Calculated properties

ZnCuTe2 (P4/mmm, #123); MACE-MPA-0 (machine-learned potential); arithmetic mean of the Voigt and Reuss shear moduli 22.13 GPa; Young's modulus (Voigt–Reuss–Hill average) 58.49 GPa; elastic tensor component C11 83.86 GPa; elastic tensor component C12 48.29 GPa; elastic tensor component C13 33.10 GPa; elastic tensor component C33 95.91 GPa
CoPdNi (P3m1, #156); SevenNet-0 (machine-learned potential); arithmetic mean of the Voigt and Reuss shear moduli 58.95 GPa; Young's modulus (Voigt–Reuss–Hill average) 161.2 GPa; elastic tensor component C11 308.7 GPa; elastic tensor component C12 162.6 GPa; elastic tensor component C13 128.8 GPa; elastic tensor component C33 363.8 GPa
L10 CoPt (P4/mmm); EAM (force field); arithmetic mean of the Voigt and Reuss shear moduli 66.72 GPa; Young's modulus (Voigt–Reuss–Hill average) 182.9 GPa; elastic tensor component C11 346.4 GPa; elastic tensor component C12 165.9 GPa; elastic tensor component C13 212.1 GPa; elastic tensor component C33 261.9 GPa [measured: CoPt (phase not stated): Young's modulus = 196.13 GPa (tempered after quenching, partly ordered)]
PdPtSbNa (P3m1, #156); PET-MAD-S 1.6 (machine-learned potential); arithmetic mean of the Voigt and Reuss shear moduli 15.84 GPa; Young's modulus (Voigt–Reuss–Hill average) 44.55 GPa; elastic tensor component C11 89.55 GPa; elastic tensor component C12 81.10 GPa; elastic tensor component C13 54.41 GPa; elastic tensor component C33 165.3 GPa
rock-salt ScN (Fm-3m); PET-MAD-S 1.6 (machine-learned potential); arithmetic mean of the Voigt and Reuss shear moduli 171.0 GPa; Young's modulus (Voigt–Reuss–Hill average) 400.3 GPa; elastic tensor component C11 423.4 GPa; elastic tensor component C12 91.73 GPa; elastic tensor component C44 174.6 GPa; VRH Poisson's ratio 0.170
ordered CdSn0.5Si0.5N2 (Pc, #7); MACE-MPA-0 (machine-learned potential); arithmetic mean of the Voigt and Reuss shear moduli 54.01 GPa; Young's modulus (Voigt–Reuss–Hill average) 142.7 GPa; VRH Poisson's ratio 0.321; longitudinal wave velocity of the polycrystalline aggregate 5.704 km s⁻¹; transverse wave speed c_T in a polycrystalline solid 2.930 km s⁻¹; Debye temperature from elastic constants 404.3 K
ZrTa3WC5 (Cm); MACE-MPA-0 (machine-learned potential); arithmetic mean of the Voigt and Reuss shear moduli 202.9 GPa; Young's modulus (Voigt–Reuss–Hill average) 514.0 GPa; VRH Poisson's ratio 0.267; longitudinal wave velocity of the polycrystalline aggregate 7.047 km s⁻¹; transverse wave speed c_T in a polycrystalline solid 3.975 km s⁻¹; Debye temperature from elastic constants 585.7 K
B4 MgO; PBEsol; arithmetic mean of the Voigt and Reuss shear moduli 41.08 GPa; Young's modulus (Voigt–Reuss–Hill average) 110.0 GPa; elastic tensor component C11 195.5 GPa; elastic tensor component C12 104.4 GPa; elastic tensor component C13 100.1 GPa [measured: MgO (Fm-3m): shear modulus = 129 GPa (isotropic-solid value), Young's modulus = 332 GPa (Kodak Irtran 5)]
PtPdGe (P-62m, #189); SevenNet-l3i5 (machine-learned potential); arithmetic mean of the Voigt and Reuss shear moduli 21.59 GPa; Young's modulus (Voigt–Reuss–Hill average) 61.93 GPa; elastic tensor component C11 198.9 GPa; elastic tensor component C12 151.4 GPa; elastic tensor component C13 142.5 GPa; elastic tensor component C33 165.1 GPa
ordered InAs0.5Sb0.5 (P-4m2, #115); PET-OMat-S (machine-learned potential); arithmetic mean of the Voigt and Reuss shear moduli 21.08 GPa; Young's modulus (Voigt–Reuss–Hill average) 54.28 GPa; elastic tensor component C11 76.32 GPa; elastic tensor component C12 19.75 GPa; elastic tensor component C13 33.09 GPa; elastic tensor component C33 59.06 GPa
Hg2Cd4Se5Te (P3m1, #156); Stillinger-Weber (force field); arithmetic mean of the Voigt and Reuss shear moduli 24.32 GPa; Young's modulus (Voigt–Reuss–Hill average) 62.78 GPa; elastic tensor component C11 82.49 GPa; elastic tensor component C12 33.68 GPa; elastic tensor component C13 31.88 GPa; elastic tensor component C33 90.64 GPa
Hf2TaCN2 (Pm, #6); PET-MAD-S 1.6 (machine-learned potential); arithmetic mean of the Voigt and Reuss shear moduli 143.8 GPa; Young's modulus (Voigt–Reuss–Hill average) 358.6 GPa; VRH Poisson's ratio 0.247; longitudinal wave velocity of the polycrystalline aggregate 5.560 km s⁻¹; transverse wave speed c_T in a polycrystalline solid 3.222 km s⁻¹; Debye temperature from elastic constants 471.0 K
ScYN2 (C2/m, #12); PET-OMAD-S (machine-learned potential); arithmetic mean of the Voigt and Reuss shear moduli 134.0 GPa; Young's modulus (Voigt–Reuss–Hill average) 319.6 GPa
Co2PdPt (P21/m, #11); EAM (force field); arithmetic mean of the Voigt and Reuss shear moduli 60.21 GPa; Young's modulus (Voigt–Reuss–Hill average) 165.5 GPa; VRH Poisson's ratio 0.374; longitudinal wave velocity of the polycrystalline aggregate 4.727 km s⁻¹; transverse wave speed c_T in a polycrystalline solid 2.121 km s⁻¹; Debye temperature from elastic constants 302.9 K
In6P3As2Sb (P3m1, #156); MACE-MPA-0+D3(BJ) (machine-learned potential); arithmetic mean of the Voigt and Reuss shear moduli 21.04 GPa; Young's modulus (Voigt–Reuss–Hill average) 56.57 GPa; elastic tensor component C11 96.46 GPa; elastic tensor component C12 45.94 GPa; elastic tensor component C13 39.86 GPa; elastic tensor component C33 100.1 GPa
B20 RuGe; MACE-MPA-0 (machine-learned potential); arithmetic mean of the Voigt and Reuss shear moduli 87.08 GPa; Young's modulus (Voigt–Reuss–Hill average) 223.8 GPa; elastic tensor component C11 246.2 GPa; elastic tensor component C12 137.4 GPa; elastic tensor component C44 119.4 GPa
Mn2PCl (P3m1, #156); PET-OMat-S (machine-learned potential) (remark: not the ground state); arithmetic mean of the Voigt and Reuss shear moduli 38.03 GPa; Young's modulus (Voigt–Reuss–Hill average) 94.25 GPa; elastic tensor component C11 96.69 GPa; elastic tensor component C12 12.31 GPa; elastic tensor component C13 26.53 GPa; elastic tensor component C33 293.1 GPa
MgPbAl4O8 (F-43m, #216); r2SCAN; arithmetic mean of the Voigt and Reuss shear moduli 46.75 GPa; Young's modulus (Voigt–Reuss–Hill average) 129.3 GPa; elastic tensor component C11 239.6 GPa; elastic tensor component C12 156.0 GPa; elastic tensor component C44 50.38 GPa
ordered CdS0.5Te0.5 (R3m, #160); MACE-MPA-0 (machine-learned potential); arithmetic mean of the Voigt and Reuss shear moduli 13.68 GPa; Young's modulus (Voigt–Reuss–Hill average) 36.85 GPa; elastic tensor component C11 62.30 GPa; elastic tensor component C12 29.44 GPa; elastic tensor component C13 27.01 GPa; elastic tensor component C33 69.22 GPa
TiMo2N3 (P-6m2, #187); PET-OMat-S (machine-learned potential); arithmetic mean of the Voigt and Reuss shear moduli 185.0 GPa; Young's modulus (Voigt–Reuss–Hill average) 462.8 GPa; energy per atom referenced to the P-3m1 atomic arrangement 2.803 meV per atom
Pt3Ni3Sb2 (P-4m2, #115); PET-OMat-S (machine-learned potential); arithmetic mean of the Voigt and Reuss shear moduli 23.92 GPa; Young's modulus (Voigt–Reuss–Hill average) 68.56 GPa; elastic tensor component C11 201.3 GPa; elastic tensor component C12 168.8 GPa; elastic tensor component C13 144.1 GPa; elastic tensor component C33 225.9 GPa
TiIrSi2 (P4/mmm); MACE-MPA-0 (machine-learned potential) (remark: doubtful: it relaxed to a cell whose proportions differ from the given one's by over 8%); arithmetic mean of the Voigt and Reuss shear moduli 49.61 GPa; Young's modulus (Voigt–Reuss–Hill average) 139.0 GPa; elastic tensor component C11 289.1 GPa; elastic tensor component C12 232.8 GPa; elastic tensor component C13 205.6 GPa; elastic tensor component C33 260.2 GPa
hexagonal CdTe; PBEsol; arithmetic mean of the Voigt and Reuss shear moduli 14.13 GPa; Young's modulus (Voigt–Reuss–Hill average) 38.09 GPa; elastic tensor component C11 61.65 GPa; elastic tensor component C12 34.44 GPa; elastic tensor component C13 27.93 GPa [measured: CdTe (F-43m): shear modulus = 14 GPa (polycrystal, 298 K), Young's modulus = 36.5 GPa (polycrystal, 298 K, hot-pressed Irtran)]
TiNb3N2 (Imm2, #44); PET-OMat-S (machine-learned potential); arithmetic mean of the Voigt and Reuss shear moduli 62.57 GPa; Young's modulus (Voigt–Reuss–Hill average) 169.1 GPa; VRH Poisson's ratio 0.351; longitudinal wave velocity of the polycrystalline aggregate 6.171 km s⁻¹; transverse wave speed c_T in a polycrystalline solid 2.955 km s⁻¹; Debye temperature from elastic constants 413.5 K